At the PET-OMat-S (machine-learned potential) level, Si3Ge2Sn in P3m1 (+1.2% biaxial strain in the (0001) plane) (remark: without LO-TO splitting) shows an ω_max(Γ) of 419 cm-1.
According to PBE, CaMg2AsBi in P3m1 has a calculated direct gap Eg,dir of 0.598 eV.
At the PBE level, titanium cobalt copper antimonide (TiCoCuSb) in I4_1/amd shows a maximum local spin moment of 1.230 Bohr magnetons.
According to GW (G0W0@PBE), GeSiCSn in Pmn2_1 (-1% uniaxial strain along [001]) has a calculated band gap of 0.60 eV.
According to PBE, Ti6AlSiC4 in P-6m2 has an average volume per atom of 12.4 Å³/atom.
According to PBEsol, corundum-type Mg4Ta2O9 in P-3c1 has a lowest optical phonon frequency at Γ (imaginary shown as negative) of 74.59 cm-1, a direction-averaged optical dielectric constant of 3.837, a n∞ (orientational average) of 1.959 and a birefringence n∥ − n⊥ relative to the optic axis of -0.020.
At the PBE level, ordered AlSb0.5As0.5 in F-43m (remark: doubtful: it includes the strain energy of another functional's geometry) shows an E_form of -0.29 eV per atom.
At the PBE level, the La-Ag-Zn compound La2AgZn in P4/mmm shows an E_form of -0.30 eV per atom.